LiCd [Fd-3m], Ga substituting for Li, 1 in 16 / DFT (PBEsol) / D(E) averaged from about 0.4 eV below to about 0.4 eV above E_F 0.301 states/eV per atom
NbWCo4 [F-43m], V substituting for W, 1 in 4 / DFT (PBE) / D(E) averaged from about 0.4 eV below to about 0.4 eV above E_F 1.595 states/eV per atom / spin polarisation of the electronic states near the Fermi level -3.85 % / cell spin magnetic moment 5.081 μB / largest local spin magnetic moment μ_spin 0.695 μB
HfRu [R-3m] / DFT-LDA / D(E) averaged from about 0.4 eV below to about 0.4 eV above E_F 0.265 states/eV per atom
CuGaTe2 [R-3m], Co substituting for Cu, 1 in 7 / DFT (PBE) / D(E) averaged from about 0.4 eV below to about 0.4 eV above E_F 0.521 states/eV per atom